First-principles data

compound & system & functional & result \\
\hline
second transition state in the aqueous cleavage of the Sn-O bond of Sn(CH3)(OH)2-OSn(OH)2CH3 (a cluster model of a tin-oxo resist) by H2PO4⁻ & 3 further explicit waters, etchant at 1 mol/L, a path on which the metal first binds the new group; at this point: H transfer & B3LYP-D4/C-PCM & Sn–O distance to the leaving group 2.061 Å; modulus of the imaginary frequency ωi 617 1/cm \\
second intermediate in the aqueous cleavage of the Sn-O bond of Sn(OH)3-OSn(OH)2CH3 (a cluster model of a tin-oxo resist) by HF with H3O⁺ & 3 further explicit waters, etchant at 1 mol/L, its parts already together, a path on which the metal first binds the new group; at this point: with the bond whole and a new group other than water on the metal & B3LYP-D4/C-PCM & Sn–O distance to the leaving group 2.211 Å; interatomic distance between Sn and F in the new bond 2.012 Å; angle between the newly bound group and the leaving group at the reaction center 173 ° \\
second transition state for Sn–O bond cleavage by aqueous F⁻ in the SnO2 cluster model Sn(OH)3-OSn(OH)3 & 4 further explicit waters, etchant at 1 mol/L, a path on which the metal first binds the new group; at this point: 2 H transfers & B3LYP-D4/C-PCM & Sn–O distance to the leaving group 2.348 Å; modulus of the imaginary frequency ωi 526 1/cm \\
third transition state in the aqueous cleavage of the Sn-O bond of Sn(CH3)(OH)2-OSn(OH)2CH3 (a cluster model of a tin-oxo resist) by H2O2 (keeping its O-O bond) & 3 further explicit waters, etchant at 1 mol/L, a path on which the metal first binds the new group; at this point: Sn-O breaks & B3LYP-D4/C-PCM & Sn–O distance to the leaving group 3.247 Å; modulus of the imaginary frequency ωi 59 1/cm \\